Simulation summary

r2SCAN+rVV10 gives a free-standing (001) film of 6 cation layers cut from antipolar orthorhombic (Pbca) ZrO2 (indexed on a 10.1 × 5.3 × 5.1 Å cell, at -3% biaxial strain, bare) (remark: not checked against measurements; the k-mesh can miss a band edge) an E<sub>vac</sub> − E<sub>CBM</sub>(bulk) averaged over both faces of 2.84 eV. one-shot HSE06 on r2SCAN+rVV10 orbitals and geometries gives a slab model of the monoclinic HfO<sub>2</sub> (100) surface (P21/c, free-standing, 6 cation layers) (p(1×2) cell, clean slab) (remark: not checked against measurements; the k-mesh can miss a band edge) an E<sub>vac</sub> − E<sub>CBM</sub>(bulk) averaged over both faces of 2.91 eV. r2SCAN+rVV10 gives a substrate-free Hf<sub>0.5</sub>Zr<sub>0.5</sub>O<sub>2</sub> film 8 cation layers thick, cut parallel to the (100) plane of the antipolar Pbca crystal (indexed with a = 10.0 Å, b = 5.2 Å, c = 5.1 Å, alternating Hf/Zr layers, no adsorbates) (remark: not checked against measurements; the k-mesh can miss a band edge) an E<sub>vac</sub> − E<sub>CBM</sub>(bulk) averaged over both faces of 3.34 eV.